ωB97M(2)//PBE0-D3(BJ) predicts that the gas-phase reaction SiEtCl3 → SiHCl3 + C2H4 (remark: not checked against measurements) has a ΔH(298 K) of reaction of 150.2 kJ/mol.
ωB97M-V//PBE0-D3(BJ) predicts that the gas-phase reaction Ge(NHMe)4 → GeH(NHMe)3 + HN=CH2 (remark: not checked against measurements) has a ΔH(298 K) of reaction of 128.2 kJ/mol, a Gibbs energy change on reaction at 298 K and 1 bar of 79 kJ/mol, a Gibbs energy change on reaction at 500 K and 1 bar of 44 kJ/mol and a Gibbs energy change on reaction at 700 K and 1 bar of 10 kJ/mol.
ωB97M-V//PBE0-D3(BJ) gives the gas-phase reaction Si(NMe2)3(NEtMe) → Si(NHMe)(NMe2)3 + C2H4 (remark: not checked against measurements) a ΔH(298 K) of reaction of 82.4 kJ/mol, a Gibbs energy change on reaction at 298 K and 1 bar of 30 kJ/mol, a Gibbs energy change on reaction at 500 K and 1 bar of -7 kJ/mol and a Gibbs energy change on reaction at 700 K and 1 bar of -44 kJ/mol.
r2SCAN-D4//ωB97X-D3(BJ) predicts that the vapor-phase reaction of the amidinate Ir(Me-amd)(CO)2 with SiH4 yielding IrH(Me-amd)(SiH3)(CO)2 (Me-amd: N,N'-dimethylacetamidinate) (remark: the same calculation in ωB97M-V missed its lab check on transition metals' reaction enthalpies) has a molar reaction enthalpy ΔrH at T = 298 K of -55.4 kJ/mol.
PW6B95-D3(BJ)//ωB97X-D3(BJ) gives the gas-phase protolysis Al(N(CH3)2)3 + CH3OH → Al(N(CH3)2)2(CH3O) + HN(CH3)2 a molar reaction enthalpy ΔrH at T = 298 K of -47.8 kJ/mol.
CCSD(T)//PBE0-D3(BJ) predicts that the gas-phase reaction GeMe3(OiPr) → GeMe3(OH) + propene (remark: not checked against measurements) has a ΔH(298 K) of reaction of 59.5 kJ/mol.
r2SCAN-D4//PBE0-D3(BJ) predicts that the gas-phase reaction Si(CH3)3(OC(CF3)(CHC(CF3)(O))) → Si(CH3)3(OH) + CF3CCC(CF3)O (remark: not checked against measurements) has an enthalpy change for the reaction at 298 K of 199.5 kJ/mol.
r2SCAN-D4//ωB97X-D3(BJ) gives the gas-phase reaction Al(CH3)3 + Si(NH2)4 → Al(CH3)2(NH2) + Si(CH3)(NH2)3 (second reactant: a molecular model of an amino group; surface modeled: silicon nitride) (remark: not checked against measurements) a molar reaction enthalpy ΔrH at T = 298 K of -30.9 kJ/mol.
ωB97M-V//PBE0-D3(BJ) gives the gas-phase reaction Hf(MeCp)2Me(OMe) + NH3 → Hf(MeCp)2Me(NH2) + MeOH (remark: not checked against measurements) a ΔH(298 K) of reaction of 62.0 kJ/mol, a Gibbs energy change on reaction at 298 K and 1 bar of 59 kJ/mol, a Gibbs energy change on reaction at 500 K and 1 bar of 55 kJ/mol and a Gibbs energy change on reaction at 700 K and 1 bar of 50 kJ/mol.